First-principles data

At the DFT-HSE06 level, Ag replacing Ga in zinc-blende GaP (space group #216) (net spin 1 μB at charge -1 and 0 μB at charge -2) (remark: such barriers missed their lab check, and real ones can be far lower) shows a Marcus hole-capture barrier, q = -2 of 0.91 eV. According to HISS, S on Si's site next to Te on Si's site in diamond cubic Si (space group Fd-3m) (net spin 1 μB at charge +1 and 0 μB at charge 0) (remark: depends on the cell's size; such barriers missed their lab check, and real ones can be far lower) has a Marcus barrier for electron capture in charge state +1 of 0.10 eV. At the DFT-r2SCAN level, C replacing O in wurtzite OZn (net spin 1 μB at charge +3 and 0 μB at charge +2, in a metastable form at charge +3) (remark: one charge is never the lowest (negative U); such barriers missed their lab check, and real ones can be far lower) shows a Marcus barrier for electron capture in charge state +3 of 0.04 eV, a classical barrier to hole trapping by the defect in charge state +2, from configuration-coordinate curves of 0.17 eV and a Marcus hole-capture barrier, q = +2 of 0.16 eV. According to DFT-r2SCAN, Sc on Hf's site next to a vacancy of O in monoclinic HfO2 (space group P21/c) (on the O site with 3 Hf neighbours at a mean 2.08 Å, net spin 0 μB at charge +1 and 1 μB at charge 0, in a metastable form at charge 0) (remark: such barriers missed their lab check, and real ones can be far lower) has a Marcus barrier for electron capture in charge state +1 of 0.00 eV. According to DD-r²SCAN, N replacing As paired with an As vacancy in ZB AsGa (net spin 0 μB at charge +1 and 1 μB at charge 0) (remark: one charge is never the lowest (negative U); such barriers missed their lab check, and real ones can be far lower) has a Marcus barrier for electron capture in charge state +1 of 0.00 eV, a classical barrier to hole trapping by the defect in charge state 0, from configuration-coordinate curves of 0.08 eV and a Marcus hole-capture barrier, q = 0 of 0.03 eV. According to DD-r²SCAN, B on Si's site in Si2N2O (space group Cmc21) (net spin 1 μB at charge 0 and 0 μB at charge -1) (remark: the carrier changes its orbital on the way; such barriers missed their lab check, and real ones can be far lower) has a Marcus hole-capture barrier, q = -1 of 0.15 eV. At the DD-r²SCAN level, Sc replacing Si paired with a C vacancy in 4H-CSi (space group #186) (on the hexagonal site of C and the quasi-cubic site of Si, net spin 0 μB at charge +1 and 1 μB at charge 0) (remark: such barriers missed their lab check, and real ones can be far lower) shows a Marcus barrier for electron capture in charge state +1 of 0.97 eV, a classical barrier to hole trapping by the defect in charge state 0, from configuration-coordinate curves of 0.70 eV and a Marcus hole-capture barrier, q = 0 of 0.66 eV. According to DFT-r2SCAN, Si replacing Hf paired with an O vacancy in ordered Hf0.5Zr0.5O2 (space group #7) (on the O site with 2 Hf + 1 Zr neighbours at a mean 2.11 Å, net spin 0 μB at charge +2 and 1 μB at charge +1) (remark: one charge is never the lowest (negative U); the host also self-traps holes; from an extrapolated curve; such barriers missed their lab check, and real ones can be far lower) has a Marcus hole-capture barrier, q = +1 of 1.14 eV. At the DD-r²SCAN level, Ni replacing Zr in monoclinic O2Zr (net spin 2 μB at charge 0 and 1 μB at charge -1) (remark: the same atoms are lower as another defect; other motions may carry the capture; from an extrapolated curve; such barriers missed their lab check, and real ones can be far lower) shows a Marcus barrier for electron capture in charge state 0 of 1.78 eV. According to DFT-HSE06, a vacancy of As in zinc-blende AlAs (space group F-43m) (net spin 1 μB at charge +2 and 0 μB at charge +1) (remark: one charge is never the lowest (negative U); from an extrapolated curve; such barriers missed their lab check, and real ones can be far lower) has a Marcus hole-capture barrier, q = +1 of 0.09 eV. According to DD-r²SCAN, Be replacing Ga in beta-Ga2O3 (on the Ga site with 4 O neighbours at a mean 1.84 Å, net spin 2 μB at charge +1 and 1 μB at charge 0) (remark: the same atoms are lower as another defect; the carrier changes its orbital on the way; the host also self-traps holes; such barriers missed their lab check, and real ones can be far lower) has a Marcus hole-capture barrier, q = 0 of 0.00 eV. At the DFT-r2SCAN level, Mg replacing Zn paired with an interstitial F atom in GaInO4Zn (space group #10) (with its cations ordered, net spin 1 μB at charge 0 and 0 μB at charge -1) (remark: the same atoms are lower as another defect; from an extrapolated curve; such barriers missed their lab check, and real ones can be far lower) shows a Marcus barrier for electron capture in charge state 0 of 0.98 eV, a classical barrier to hole trapping by the defect in charge state -1, from configuration-coordinate curves of 0.03 eV and a Marcus hole-capture barrier, q = -1 of 0.03 eV. According to HISS, Zr replacing Si paired with an O self-interstitial in alpha-quartz O2Si (space group #154) (net spin 0 μB at charge 0 and 1 μB at charge -1) (remark: a lower electronic state was found; the carrier changes its orbital on the way; one vibration describes it poorly; such barriers missed their lab check, and real ones can be far lower) has a Marcus barrier for electron capture in charge state 0 of 0.00 eV, a classical barrier to hole trapping by the defect in charge state -1, from configuration-coordinate curves of 0.30 eV and a Marcus hole-capture barrier, q = -1 of 0.00 eV. According to DFT-r2SCAN, Rh on Ti's site in tetragonal SrTiO3 (space group I4/mcm) (net spin 2 μB at charge +1 and 1 μB at charge 0) (remark: the carrier changes its orbital on the way; depends on the cell's size; may include a distortion of the host itself; such barriers missed their lab check, and real ones can be far lower) has a Marcus barrier for electron capture in charge state +1 of 0.36 eV and a Marcus hole-capture barrier, q = 0 of 0.01 eV. At the DD-r²SCAN level, Fe on Mg's site in MgO (space group Fm-3m) (net spin 5 μB at charge +1 and 4 μB at charge 0) (remark: the carrier changes its orbital on the way; such barriers missed their lab check, and real ones can be far lower) shows a Marcus barrier for electron capture in charge state +1 of 1.87 eV, a classical barrier to hole trapping by the defect in charge state 0, from configuration-coordinate curves of 1.68 eV and a Marcus hole-capture barrier, q = 0 of 1.48 eV. At the HISS level, an O self-interstitial in A-La2O3 (net spin 1 μB at charge +1 and 0 μB at charge 0) (remark: one charge is never the lowest (negative U); the carrier changes its orbital on the way; the host also self-traps holes; such barriers missed their lab check, and real ones can be far lower) shows a Marcus hole-capture barrier, q = 0 of 0.03 eV.